LAK on r²SCAN geometries gives a Ga atom (neighbours O at 1.80, 1.83 and 1.88 Å; H at 1.63 Å; nearest metal Ga at 3.05 Å; 1.63 Å from the defect) at an O vacancy holding two H (charge 0; as two H on metals; the missing O was bonded to 2 Ga and 1 Zn; nearest metals Ga at 1.9 Å, Ga at 2.0 Å, Zn at 2.2 Å, Ga at 3.1 Å and Ga at 3.2 Å) in amorphous In-Ga-Zn oxide (In:Ga:Zn = 1:3:2) (remark: such values missed their lab check; a learned potential made the glass) a gallium-71 quadrupolar coupling C_Q of 24.7 MHz and a ηQ of 0.36.

LAK on r²SCAN geometries gives an O atom (bonded to 1 In, 1 Ga and 1 Zn; 2.65 Å from the defect) at an O vacancy (charge 0; the missing O was bonded to 1 In, 1 Ga and 1 Zn; nearest metals In at 1.6 Å, Ga at 1.7 Å, Zn at 1.8 Å, In at 3.7 Å and Zn at 4.0 Å) in a-InGaZnO4 at a low density of 4.75 g/cm³ (remark: such values missed their lab check; a learned potential made the glass) a C_Q(¹⁷O) of 5.05 MHz.